An O atom (neighbours Zn at 1.85 Å (which has 3 O), Zn at 1.93 Å (4 O), In at 2.07 Å (5 O); 3.37 Å from the defect) at an O vacancy (charge +2; the missing O was bonded to 1 Ga and 3 Zn; nearest metals Zn at 2.3 Å, Zn at 2.4 Å, Zn at 2.6 Å, Ga at 3.0 Å and Zn at 3.4 Å) in amorphous mixed oxide of indium, gallium and zinc in the atomic proportions 2:1:3 (broadening width 1 eV, energies corrected to reproduce the experimental peak in ZnO) was studied in LAK with a full core hole on r2SCAN geometries (remark: such values missed their lab check; a learned potential made the glass), where its oxygen K-edge photoabsorption onset (defined by σ reaching 0.25 Mb) equals 531.55 eV, its center of mass of the O K-edge XAS spectrum between 528 and 548 eV equals 538.25 eV, its 1st peak energy in O K-XANES (of 4 peaks) equals 532.7 eV, its O K-edge absorption peak energy (2nd of 4 peaks) equals 534.7 eV, its O K-edge photoabsorption peak location (no. 3 of 4) equals 537.5 eV and its O K-edge NEXAFS peak position (4th of 4) equals 541.4 eV.
An O atom (neighbours In at 2.03 Å (which has 6 O), In at 2.04 Å (5 O), In at 2.10 Å (5 O)) in amorphous In-Zn oxide (In:Zn = 5:1) (defect-free, quenched sample 3, 1 eV broadening, energy scale calibrated to ZnO's measured peak) was studied in LAK with a full core hole on r2SCAN geometries (remark: such values missed their lab check; a learned potential made the glass), where its oxygen K-edge photoabsorption onset (defined by σ reaching 0.25 Mb) equals 531.47 eV, its center of mass of the O K-edge XAS spectrum between 528 and 548 eV equals 538.46 eV, its 1st peak energy in O K-XANES (of 3 peaks) equals 536.1 eV, its O K-edge absorption peak energy (2nd of 3 peaks) equals 537.7 eV and its O K-edge photoabsorption peak location (no. 3 of 3) equals 546.5 eV.
An O atom (neighbours Ga at 1.81 Å (which has 4 O), Ga at 1.85 Å (4 O), Zn at 1.96 Å (4 O)) in amorphous InGaZnO4 of low density (4.75 g/cm³) (defect-free, quenched sample 5, 1 eV broadening, energy scale calibrated to ZnO's measured peak) was studied in r2SCAN with a full core hole (remark: such values missed their lab check; a learned potential made the glass), where its oxygen K-edge photoabsorption onset (defined by σ reaching 0.25 Mb) equals 532.86 eV, its center of mass of the O K-edge XAS spectrum between 528 and 548 eV equals 538.76 eV, its 1st peak energy in O K-XANES (of 2 peaks) equals 535.4 eV and its O K-edge absorption peak energy (2nd of 2 peaks) equals 538.2 eV.
Within r2SCAN with half a core hole, an O atom (of a hydroxyl; neighbours Zn at 2.04 Å (which has 5 O), In at 2.23 Å (6 O), In at 2.38 Å (7 O); H at 0.970 Å; 0.97 Å from the defect) at interstitial H (charge +1; as a hydroxyl; nearest metals In at 2.5 Å, In at 2.7 Å, In at 2.7 Å, In at 2.7 Å and Zn at 2.7 Å) in amorphous mixed oxide of indium, gallium and zinc in the atomic proportions 2:2:1 (broadening width 1 eV, energies corrected to reproduce the experimental peak in ZnO) (remark: such values missed their lab check; a learned potential made the glass; includes a lasting rearrangement of the glass) is found to have an oxygen K-edge photoabsorption onset (defined by σ reaching 0.25 Mb) of 533.64 eV, a center of mass of the O K-edge XAS spectrum between 528 and 548 eV of 540.13 eV, a 1st peak energy in O K-XANES (of 2 peaks) of 535.4 eV and an O K-edge absorption peak energy (2nd of 2 peaks) of 538.5 eV.
Within r2SCAN with a full core hole, an O atom (neighbours Zn at 1.96 Å (which has 4 O), Zn at 2.00 Å (4 O), Zn at 2.05 Å (4 O), Zn at 2.19 Å (4 O), In at 2.60 Å (6 O)) in amorphous In-Ga-Zn oxide (In:Ga:Zn = 1:3:6) (defect-free, quenched sample 5, 1 eV broadening, energy scale calibrated to ZnO's measured peak) (remark: such values missed their lab check; a learned potential made the glass) is found to have an oxygen K-edge photoabsorption onset (defined by σ reaching 0.25 Mb) of 532.06 eV, a center of mass of the O K-edge XAS spectrum between 528 and 548 eV of 538.25 eV, a 1st peak energy in O K-XANES (of 2 peaks) of 534.7 eV and an O K-edge absorption peak energy (2nd of 2 peaks) of 539.9 eV.
An O atom (neighbours Ga at 1.81 Å (which has 4 O), Ga at 1.96 Å (5 O), Ga at 2.00 Å (5 O)) in amorphous gallium zinc oxide with an atomic Ga:Zn ratio of 5:1 (no defects, quench #6, broadening = 1 eV, energy calibrated to expt. ZnO peak) was studied in r2SCAN with half a core hole (remark: such values missed their lab check; a learned potential made the glass), where its oxygen K-edge photoabsorption onset (defined by σ reaching 0.25 Mb) equals 532.85 eV, its center of mass of the O K-edge XAS spectrum between 528 and 548 eV equals 539.31 eV, its 1st peak energy in O K-XANES (of 2 peaks) equals 535.1 eV and its O K-edge absorption peak energy (2nd of 2 peaks) equals 540.7 eV.
An O atom (neighbours Ga at 1.81 Å (which has 4 O), In at 2.10 Å (6 O), In at 2.27 Å (5 O); 3.37 Å from the defect) at an O vacancy (charge 0; the missing O was bonded to 4 In; nearest metals In at 1.8 Å, In at 1.9 Å, In at 1.9 Å, In at 3.6 Å and In at 3.7 Å) in amorphous In-Ga-Zn oxide (In:Ga:Zn = 5:1:3) (1 eV broadening, energy scale calibrated to ZnO's measured peak) was studied in LAK with a full core hole on r2SCAN geometries (remark: such values missed their lab check; a learned potential made the glass), where its oxygen K-edge photoabsorption onset (defined by σ reaching 0.25 Mb) equals 531.66 eV, its center of mass of the O K-edge XAS spectrum between 528 and 548 eV equals 538.38 eV, its 1st peak energy in O K-XANES (of 2 peaks) equals 533.6 eV and its O K-edge absorption peak energy (2nd of 2 peaks) equals 537.9 eV.
An O atom (neighbours In at 2.11 Å (which has 4 O), In at 2.16 Å (5 O), In at 2.30 Å (5 O), In at 2.42 Å (6 O)) in amorphous In-Ga-Zn oxide (In:Ga:Zn = 10:1:1) (defect-free, quenched sample 6, 1 eV broadening, energy scale calibrated to ZnO's measured peak) was studied in r2SCAN with half a core hole (remark: such values missed their lab check; a learned potential made the glass), where its oxygen K-edge photoabsorption onset (defined by σ reaching 0.25 Mb) equals 530.75 eV, its center of mass of the O K-edge XAS spectrum between 528 and 548 eV equals 538.04 eV, its 1st peak energy in O K-XANES (of 2 peaks) equals 532.6 eV and its O K-edge absorption peak energy (2nd of 2 peaks) equals 538.2 eV.
An O atom (neighbours Ga at 1.80 Å (which has 4 O), Ga at 1.81 Å (4 O)) in amorphous In-Ga-Zn oxide (In:Ga:Zn = 1:4:1) (defect-free, quenched sample 4, rearranged to a lower form, 1 eV broadening, energy scale calibrated to ZnO's measured peak) was studied in r2SCAN with half a core hole (remark: such values missed their lab check; a learned potential made the glass), where its oxygen K-edge photoabsorption onset (defined by σ reaching 0.25 Mb) equals 532.28 eV, its center of mass of the O K-edge XAS spectrum between 528 and 548 eV equals 538.81 eV, its 1st peak energy in O K-XANES (of 2 peaks) equals 535.1 eV and its O K-edge absorption peak energy (2nd of 2 peaks) equals 537.8 eV.
An O atom (neighbours Zn at 1.96 Å (which has 4 O), Zn at 1.97 Å (4 O), Zn at 2.09 Å (5 O), In at 2.10 Å (5 O)) in amorphous In-Zn oxide (In:Zn = 1:5) (defect-free, quenched sample 4, 1 eV broadening, energy scale calibrated to ZnO's measured peak) was studied in r2SCAN with a full core hole (remark: such values missed their lab check; a learned potential made the glass), where its oxygen K-edge photoabsorption onset (defined by σ reaching 0.25 Mb) equals 531.72 eV, its center of mass of the O K-edge XAS spectrum between 528 and 548 eV equals 538.88 eV, its 1st peak energy in O K-XANES (of 4 peaks) equals 534.4 eV, its O K-edge absorption peak energy (2nd of 4 peaks) equals 538.0 eV, its O K-edge photoabsorption peak location (no. 3 of 4) equals 542.0 eV and its O K-edge NEXAFS peak position (4th of 4) equals 546.1 eV.
The O atom (of those within 4 Å) whose 1s level changes most at an O vacancy (charge +2) in amorphous indium gallium oxide with an atomic In:Ga ratio of 1:5 was studied in r2SCAN with half a core hole (remark: such values missed their lab check; a learned potential made the glass; some sites aren't minima in HSE06; most sites include a lasting rearrangement of the glass), where its 38-site average of the O K-shell photoabsorption threshold Eth (0.25 Mb crossing, 1 eV smearing, calibrated to the experimental ZnO peak position) equals 532.46 eV, its O K-edge onset (σ = 0.25 Mb, 1 eV broadening, calibrated to expt. ZnO peak, min. of 38 sites) equals 530.08 eV, its upper end of the range of oxygen K-edge onsets across 38 sites (defined at 0.25 Mb, 1 eV spectral broadening, energy axis calibrated with the measured ZnO peak) equals 533.64 eV, its O K-edge NEXAFS onset scatter (1σ, N = 38 sites) equals 0.60 eV, its photon energy at which the O K-edge absorption cross-section rises to 0.25 Mb (mean of the 4 sites where the absorber is bonded to 2 Ga, 1 eV broadening, calibrated on the experimental ZnO peak) equals 531.77 eV and its photon energy at which the O K-edge absorption cross-section rises to 0.25 Mb (mean of the 20 sites where the absorber is bonded to 3 Ga, 1 eV broadening, calibrated on the experimental ZnO peak) equals 532.79 eV.
Within r2SCAN with half a core hole, an O atom (neighbours Ga at 1.89 Å (which has 5 O), Ga at 1.97 Å (4 O), Zn at 2.05 Å (4 O), Zn at 2.11 Å (4 O)) in amorphous gallium zinc oxide with an atomic Ga:Zn ratio of 1:1 (no defects, quench #7, broadening = 1 eV, energy calibrated to expt. ZnO peak) (remark: such values missed their lab check; a learned potential made the glass) is found to have an oxygen K-edge photoabsorption onset (defined by σ reaching 0.25 Mb) of 532.63 eV, a center of mass of the O K-edge XAS spectrum between 528 and 548 eV of 539.14 eV and an energy position E_max of the only O K-edge XAS maximum of 539.2 eV.